DFT results

crystal; space group; case; method; remark; result
monoclinic hafnium oxide; -; Va_O–Al_Hf pair, most favourable atomic arrangement for each defect charge; r2SCAN; "the supercell may bias an open shell's anisotropy; not checked against measurements"; "lowest eigenvalue of the elastic dipole tensor in charge state 0 (positive for lattice expansion) -10.8 eV; median of the three elastic dipole tensor eigenvalues for the defect with charge 0 (positive when the crystal tends to expand) -5.0 eV; highest principal component of the elastic dipole tensor, P_max (charge state 0, positive for expansion of the host) 0.1 eV"
MnP-type nickel monosilicide; Pnma, No. 62; Va_Ni–Pd_Ni pair, ground-state configuration along the migration path; PBEsol; "a rival form or path lies close; not checked against measurements"; "lowest eigenvalue of the elastic dipole tensor (positive for lattice expansion) -0.5 eV; P2, elastic dipole tensor eigenvalue with P1 ≤ P2 ≤ P3 (positive for expansion) 1.3 eV; largest principal value of the elastic dipole tensor (positive for lattice expansion) 1.8 eV"
beta-Ga2O3; C2/m; Cu on Ga's site, in its lowest form at each charge; HSE06; "the supercell may bias an open shell's anisotropy; not checked against measurements"; "lowest eigenvalue of the elastic dipole tensor in charge state 0 (positive for lattice expansion) -1.3 eV; median of the three elastic dipole tensor eigenvalues for the defect with charge 0 (positive when the crystal tends to expand) -1.2 eV; highest principal component of the elastic dipole tensor, P_max (charge state 0, positive for expansion of the host) -0.8 eV"
body-centered cubic molybdenum; -; Va_Mo–Cr_Mo pair, ground-state configuration along the migration path; PBEsol; "a rival form or path lies close; this method missed its lab check"; "lowest eigenvalue of the elastic dipole tensor (positive for lattice expansion) -17.4 eV; P2, elastic dipole tensor eigenvalue with P1 ≤ P2 ≤ P3 (positive for expansion) -17.4 eV; largest principal value of the elastic dipole tensor (positive for lattice expansion) -15.9 eV"
4H-silicon carbide; -; Fᵢ–B_C pair, most favourable atomic arrangement for each defect charge; DD-r²SCAN; not checked against measurements; "lowest of the three principal elastic dipole components, charge +1, Fermi level pinned to the VBM (positive = lattice dilation) 11.4 eV; middle eigenvalue of the elastic dipole tensor, charge state +1, EF at the valence band maximum (positive for lattice expansion) 17.5 eV; largest principal value of the elastic dipole tensor in charge state +1 with the Fermi level at the VBM (positive for lattice expansion) 30.1 eV"
wurtzite GaN; P63mc; interstitial F, in the lowest form on its migration path; HSE06; "a rival form or path lies close; not checked against measurements"; "lowest of the three principal elastic dipole components, charge -1, Fermi level pinned to the VBM (positive = lattice dilation) 9.4 eV; middle eigenvalue of the elastic dipole tensor, charge state -1, EF at the valence band maximum (positive for lattice expansion) 9.4 eV; largest principal value of the elastic dipole tensor in charge state -1 with the Fermi level at the VBM (positive for lattice expansion) 12.0 eV"
diamond cubic Si; Fd-3m; Al on Si's site next to Sn on Si's site, in its lowest form at each charge; DD-r²SCAN; the pair may not be bound; "lowest of the three principal elastic dipole components, charge -1, Fermi level pinned to the VBM (positive = lattice dilation) 9.8 eV; middle eigenvalue of the elastic dipole tensor, charge state -1, EF at the valence band maximum (positive for lattice expansion) 10.4 eV; largest principal value of the elastic dipole tensor in charge state -1 with the Fermi level at the VBM (positive for lattice expansion) 10.4 eV"
IGZO (InGaZnO₄); P2/m, No. 10; Va_In–Ga_Zn pair, ordered cations, ground-state configuration in each charge state; DD-r²SCAN; "the supercell may bias an open shell's anisotropy; not checked against measurements"; "lowest of the three principal elastic dipole components, charge -1, Fermi level pinned to the VBM (positive = lattice dilation) -4.7 eV; middle eigenvalue of the elastic dipole tensor, charge state -1, EF at the valence band maximum (positive for lattice expansion) -0.7 eV; largest principal value of the elastic dipole tensor in charge state -1 with the Fermi level at the VBM (positive for lattice expansion) 2.5 eV"
β-Si3N4; P63/m; interstitial H next to interstitial H, in its lowest form at each charge; HSE06; "the pair may not be bound; not checked against measurements"; "lowest of the three principal elastic dipole components, charge -2, Fermi level pinned to the VBM (positive = lattice dilation) 6.0 eV; middle eigenvalue of the elastic dipole tensor, charge state -2, EF at the valence band maximum (positive for lattice expansion) 13.2 eV; largest principal value of the elastic dipole tensor in charge state -2 with the Fermi level at the VBM (positive for lattice expansion) 18.4 eV"
L12 scandium trialuminide; Pm3̄m, No. 221; S_Sc; PBEsol; not checked against measurements; "lowest eigenvalue of the elastic dipole tensor (positive for lattice expansion) -1.0 eV; P2, elastic dipole tensor eigenvalue with P1 ≤ P2 ≤ P3 (positive for expansion) 5.7 eV; largest principal value of the elastic dipole tensor (positive for lattice expansion) 5.7 eV"
hafnon (hafnium silicate); -; Hᵢ–Va_O pair, most favourable atomic arrangement for each defect charge; DD-r²SCAN; not checked against measurements; "lowest of the three principal elastic dipole components, charge -1, Fermi level pinned to the VBM (positive = lattice dilation) -9.4 eV; middle eigenvalue of the elastic dipole tensor, charge state -1, EF at the valence band maximum (positive for lattice expansion) -1.2 eV; largest principal value of the elastic dipole tensor in charge state -1 with the Fermi level at the VBM (positive for lattice expansion) 6.0 eV"
germanium-I; -; Oᵢ–N_Ge pair, most favourable atomic arrangement for each defect charge; DD-r²SCAN; -; "lowest of the three principal elastic dipole components, charge +1, Fermi level pinned to the VBM (positive = lattice dilation) -9.4 eV; middle eigenvalue of the elastic dipole tensor, charge state +1, EF at the valence band maximum (positive for lattice expansion) -8.1 eV; largest principal value of the elastic dipole tensor in charge state +1 with the Fermi level at the VBM (positive for lattice expansion) 1.3 eV"